Simulation summary

SiCl2F on the silicon-terminated (021) surface of C49-phase TiSi2 (lattice parameters a < c < b) / RPBE//rev-vdW-DF2 (remark: the same calculation in rev-vdW-DF2 missed its lab check) / formation energy (against HF(g), SiH4(g), HCl(g) and H2(g)): -2.65 eV
O_i in a-In-Ga-Zn-O (In:Ga:Zn = 2:1:3), at a site where it rests at charge 0 as a peroxide ion, with O bonded to Zn at 2.14 Å, In at 2.27 Å, In at 2.34 Å, and O bonded to Zn at 2.06 Å, Zn at 2.07 Å, Ga at 2.23 Å, Fermi level at the conduction band minimum, against ½O2 / HISS (remark: a learned potential made the glass; not checked against measurements, and a related check on crystals missed; a single hole may be bound too weakly; one site in one model) / formation energy (charge -1): -0.12 eV
interstitial O2 in a-Ga2O3, site: beside a void, form at q = 0: triplet O2, metal bonds: none on either O, EC − EF = 0 eV, reference: O2(g) / DFT-HSE06 (remark: a learned potential made the glass; not checked against measurements, and a related check on crystals missed; without dispersion; one site in one model) / formation energy (charge 0): 1.11 eV / formation energy (charge -1): 0.76 eV / formation energy (charge -2): -1.09 eV
F_O in amorphous Ga-Zn oxide (Ga:Zn = 1:5), mean over 3 sites with 2 Zn around the defect's anion, Fermi level at the conduction band minimum, against ½F2 and ½O2 / DFT-HSE06 (remark: a learned potential made the glass; not checked against measurements; some of its traps are shallow in r2SCAN, and may ionise in a larger cell) / formation energy (charge -1): 0.16 eV
atomic O adsorbed on Ir(111) precovered with 5.8 CO per nm², 1.03 nm² cell / optB88-vdW//rev-vdW-DF2 (remark: the same calculation in rev-vdW-DF2 missed its lab check on clean surfaces) / formation energy (against H2O(g) and H2(g)): 0.45 eV / change in adsorption energy from the clean surface (positive if weaker): 0.05 eV
SiOC(CH3)(CHC(CH3)(O)) adsorbate on Ru(10-11) / r²SCAN+rVV10//rev-vdW-DF2 (remark: the same calculation in rev-vdW-DF2 missed its lab check) / formation energy (against CH4(g), H2O(g), SiH4(g) and H2(g)): 1.66 eV
iPr-amd adsorbed on Si-terminated NiSi2(111), iPr-amd: N,N'-diisopropylacetamidinate / rev-vdW-DF2 (remark: this method missed its lab check) / formation energy (against CH4(g), NH3(g) and H2(g)): 5.38 eV
O-vacancy defect near the SiO2–4H-SiC(11-20) interface, 2.0 Å into the amorphous SiO2 from interface 1, at a site bonded to 2 Si, Fermi level at the VBM of 4H-SiC, against O2 molecules / DFT-r2SCAN (remark: one site in one model; the carrier is trapped on other atoms nearby; not checked against measurements) / formation energy (charge -1): 8.20 eV
TaH adsorbed on N-terminated ε-TaN(10-11) / r²SCAN+rVV10//rev-vdW-DF2 (remark: the same calculation in rev-vdW-DF2 missed its lab check) / formation energy (against Ta(s) and H2(g)): 0.53 eV
Al(CH3CH(CH2)CH3)2 on the Al termination of Al3Ti(110) / rev-vdW-DF2 (remark: this method missed its lab check; some starts fell apart, so it may be short-lived) / formation energy (against Al(s), CH4(g) and H2(g)): 4.06 eV
HCO adsorbed on the (110) facet of Mo3Si with Si as the terminating layer / rev-vdW-DF2 (remark: this method missed its lab check) / formation energy (against CH4(g), H2O(g) and H2(g)): 1.50 eV
OCH(O)NCHO adsorbed on the Cu(111) surface / r²SCAN+rVV10//rev-vdW-DF2 (remark: the same calculation in rev-vdW-DF2 missed its lab check) / formation energy (against H2O(g), CH4(g), NH3(g) and H2(g)): 4.32 eV
cyclo-CH(SiH)CHCHCHCH adsorbed on the Co/Si-terminated CoSi2(110) surface / rev-vdW-DF2 (remark: this method missed its lab check) / formation energy (against SiH4(g), CH4(g) and H2(g)): 4.47 eV
V_O near the a-Al2O3/a-InGaZn4O7 interface, 5.0 Å from interface 1 in a-InGaZn4O7, coordinated by 1 Ga and 3 Zn, EF at the a-InGaZn4O7 VBM, chemical potential referenced to O2 molecules / HISS (remark: one site in one model; includes a wider rearrangement of the stack; a lower structure may be missing; not checked against measurements) / formation energy (charge +2): -1.64 eV
H_i in a-In-Ga-Zn-O (In:Ga:Zn = 1:1:2), mean over 7 sites with 1 Ga + 1 Zn around the site, Fermi level at the conduction band minimum, against ½H2 / DFT-HSE06 (remark: a learned potential made the glass; not checked against measurements) / formation energy (charge -1, counting only the hydride at -1): 1.07 eV
Mo(CH2CHCH2)Cp(CO) adsorbed on Mo(110) / RPBE//rev-vdW-DF2 (remark: the same calculation in rev-vdW-DF2 missed its lab check; some starts fell apart, so it may be short-lived) / formation energy (against Mo(s), CH4(g), H2O(g) and H2(g)): 9.85 eV
SiCl2CH2CHCH2 adsorbed on Ni-terminated δ-Ni2Si(100) (axes b < a < c) / r²SCAN+rVV10//rev-vdW-DF2 (remark: the same calculation in rev-vdW-DF2 missed its lab check) / formation energy (against CH4(g), SiH4(g), HCl(g) and H2(g)): -1.26 eV
interstitial F in amorphous InGaZnO4 (cooling rate of 3 × 10¹² K/s), fluoride site in the -1 state, F–cation distances 1.93 Å (Ga), 2.12 Å (Zn), 2.23 Å (Zn), EF at the CB edge, vs. ½F2 / DD-PBE0 (remark: a learned potential made the glass; not checked against measurements; one site in one model) / formation energy (charge -1): -3.26 eV
Ti(CH3NCH2)(N(CH3)2)2Cp adsorbed on Si-terminated TiSi(210) (axes b < c < a) / rev-vdW-DF2 (remark: this method missed its lab check; some starts fell apart, so it may be short-lived) / formation energy (against Ti(s), CH4(g), NH3(g) and H2(g)): 8.65 eV
CH2C(CH2)C(CH2)CH2 adsorbed on the (100) facet of RuAl with Al as the terminating layer / RPBE//rev-vdW-DF2 (remark: the same calculation in rev-vdW-DF2 missed its lab check) / formation energy (against CH4(g) and H2(g)): 6.16 eV
CH3NCCH adsorbed on the ScSi (010) face terminated by scandium and silicon (c axis shortest, b axis longest) / rev-vdW-DF2 (remark: this method missed its lab check) / formation energy (against CH4(g), NH3(g) and H2(g)): 2.59 eV
V_O near the a-Hf0.5Zr0.5O2/a-SiO2 interface, 3.1 Å from interface 1 in a-SiO2, coordinated by 2 Si, EF at the a-Hf0.5Zr0.5O2 VBM, chemical potential referenced to O2 molecules / DFT-HSE06 (remark: one site in one model; not checked against measurements) / formation energy (charge 0): 6.01 eV
fluorine substituting for oxygen in amorphous indium gallium zinc oxide (In:Ga:Zn = 1:2:1), in place of an O atom that had three Ga neighbors at 1.88, 1.93 and 1.98 Å, Fermi level at the bottom of the conduction band, with 1/2 F2 and 1/2 O2 as references / DFT-HSE06 (remark: a learned potential made the glass; not checked against measurements; one site in one model; includes a lasting rearrangement of the glass) / formation energy (charge -1): 1.20 eV
cyclic adsorbate cyclo[CH(O)CHCHCHCH] on a Rh(211) slab / r²SCAN+rVV10//rev-vdW-DF2 (remark: the same calculation in rev-vdW-DF2 missed its lab check; the slab's lower magnetic state isn't used) / formation energy (against H2O(g), CH4(g) and H2(g)): 4.97 eV
cyclo[CCCHCHCH] adsorbed on Mo/Si-terminated tetragonal MoSi2(110) / r²SCAN+rVV10//rev-vdW-DF2 (remark: the same calculation in rev-vdW-DF2 missed its lab check) / formation energy (against CH4(g) and H2(g)): 5.39 eV
atomic N adsorbed on Ru/Si-terminated CsCl-type RuSi(110) / r²SCAN+rVV10//rev-vdW-DF2 (remark: the same calculation in rev-vdW-DF2 missed its lab check) / formation energy (against NH3(g) and H2(g)): 0.83 eV
atomic P adsorbed on Al-terminated Al3Ta(110) / optB88-vdW//rev-vdW-DF2 (remark: the same calculation in rev-vdW-DF2 missed its lab check) / formation energy (against PH3(g) and H2(g)): -0.94 eV
CH3NH adsorbed on the Co(0001) surface / RPBE//rev-vdW-DF2 (remark: the same calculation in rev-vdW-DF2 missed its lab check) / formation energy (against CH4(g), NH3(g) and H2(g)): 1.35 eV
interstitial H near the a-ZrO2/a-Al2O3 interface, on the a-ZrO2 side, 2.8 Å from interface 1, bonds: 1 O at charge +1, 2 Zr at charge -1, Fermi level at the valence band maximum of a-ZrO2, chemical potential from H2 molecules / HISS (remark: one site in one model; the H stays a proton, with its electrons on the stack's own atoms; not checked against measurements) / formation energy (charge 0): 1.23 eV
SiICH3 adsorbed on the (10-12) facet of TaSi2 with Si as the terminating layer / RPBE//rev-vdW-DF2 (remark: the same calculation in rev-vdW-DF2 missed its lab check; some starts fell apart, so it may be short-lived) / formation energy (against CH4(g), SiH4(g), HI(g) and H2(g)): -0.29 eV
V_O near the a-Al2O3/a-In3GaZn2O8 interface, 2.3 Å from interface 1 in a-In3GaZn2O8, coordinated by 2 Ga and 1 Zn, EF at the a-In3GaZn2O8 VBM, chemical potential referenced to O2 molecules / DFT-r2SCAN (remark: one site in one model; not converged with the cell's size; not checked against measurements) / formation energy (charge +1): 2.72 eV
BH adsorbed on Ni(111) / r²SCAN+rVV10//rev-vdW-DF2 (remark: the same calculation in rev-vdW-DF2 missed its lab check) / formation energy (against BH3(g) and H2(g)): -1.39 eV